Calculated properties

[a fit to the RPA's screening (on r2SCAN's bands)] AgCl6ScTl2 (No. 12): inverse screening length μ = 1.25 Å⁻¹
[a fit to the RPA's screening (on r2SCAN's bands)] K2Ga2As2O7 (P-3m1): inverse screening length μ = 1.31 Å⁻¹
[a fit to the RPA's screening (on r2SCAN's bands)] Rb3BaSbTe (P-6m2): inverse screening length μ = 1.11 Å⁻¹
[a fit to the RPA's screening (on r2SCAN's bands)] Cs2LaS4Y (No. 166): inverse screening length μ = 1.23 Å⁻¹
[a fit to the RPA's screening (on r2SCAN's bands)] Ga8P6SSe2 (No. 20): inverse screening length μ = 1.22 Å⁻¹
[a fit to the RPA's screening (on r2SCAN's bands)] Li2MgH4 (Cmmm): inverse screening length μ = 1.14 Å⁻¹
[a fit to the RPA's screening (on r2SCAN's bands)] BrCl3Pb (No. 11): inverse screening length μ = 1.16 Å⁻¹
[a fit to the RPA's screening (on r2SCAN's bands)] BiInTe3 (No. 160): inverse screening length μ = 1.16 Å⁻¹
[a fit to the RPA's screening (on r2SCAN's bands)] CdI2-type S2Si: inverse screening length μ = 1.32 Å⁻¹
[a fit to the RPA's screening (on r2SCAN's bands)] HgIn2Se4 (I-4): inverse screening length μ = 1.16 Å⁻¹
[a fit to the RPA's screening (on r2SCAN's bands)] CdNa2P2Zn (No. 59): inverse screening length μ = 1.14 Å⁻¹
[a fit to the RPA's screening (on r2SCAN's bands)] B5H9La4O10 (No. 5): inverse screening length μ = 1.36 Å⁻¹
[a fit to the RPA's screening (on r2SCAN's bands)] As2Cd (No. 98): inverse screening length μ = 1.21 Å⁻¹
[a fit to the RPA's screening (on r2SCAN's bands)] ilmenite CdO3Sn (No. 148): inverse screening length μ = 1.42 Å⁻¹
[a fit to the RPA's screening (on r2SCAN's bands)] Br4I2Rb2Sn (No. 87): inverse screening length μ = 1.17 Å⁻¹
[a fit to the RPA's screening (on r2SCAN's bands)] Cs3SbTe3 (No. 160): inverse screening length μ = 1.10 Å⁻¹
[a fit to the RPA's screening (on r2SCAN's bands)] rock-salt CsH (No. 225): inverse screening length μ = 1.12 Å⁻¹
[a fit to the RPA's screening (on r2SCAN's bands)] Br4Sb2Zn5 (No. 5): inverse screening length μ = 1.14 Å⁻¹
[a fit to the RPA's screening (on r2SCAN's bands)] Br5Ca2GaSe (No. 156): inverse screening length μ = 1.18 Å⁻¹
[a fit to the RPA's screening (on r2SCAN's bands)] CaRbSb (No. 129): inverse screening length μ = 1.07 Å⁻¹